At the r2SCAN+rVV10 level, an unsupported (101) nanosheet comprising 12 cationic layers of orthorhombic Pca21-HfO₂ (polar direction c, 36 Å² surface cell with 1 F⁻ attached to the positive face and 1 O exchanged for F on the negative face) (remark: not checked against measurements) shows an effective coordination number in cation layer 7 (counted from the polarization's positive face) of 6.8, an effective coordination number in cation layer 8 (counted from the polarization's positive face) of 6.8, an effective coordination number in cation layer 9 (counted from the polarization's positive face) of 6.7, an effective coordination number in cation layer 10 (counted from the polarization's positive face) of 6.8, an effective coordination number in cation layer 11 (counted from the polarization's positive face) of 6.5 and an effective coordination number in cation layer 12 (counted from the polarization's positive face) of 5.1. According to r2SCAN+rVV10, a free-standing (011) film of 8 cation layers cut from polar orthorhombic (Pca21) ZrO2 (polar axis c, at -3% biaxial strain, bare, faces named by its polarization as cut) (remark: not checked against measurements; the film left that phase as it relaxed, and what it became depends on the search) has an effective coordination number in cation layer 7 (counted from the polarization's positive face) of 6.7 and an effective coordination number in cation layer 8 (counted from the polarization's positive face) of 5.8. At the r2SCAN+rVV10 level, an unsupported (011) nanosheet comprising 8 cationic layers of orthorhombic Pca21-Hf₀.₅Zr₀.₅O₂ (1 O removed per 37 Å² on each side and 2 F added for each one removed, polar axis along [001], Hf and Zr on alternating planes, faces identified by the as-cut polarization) (remark: not checked against measurements; the film left that phase as it relaxed, and what it became depends on the search) shows an effective coordination number in cation layer 7 (counted from the polarization's positive face) of 6.9 and an effective coordination number in cation layer 8 (counted from the polarization's positive face) of 5.7.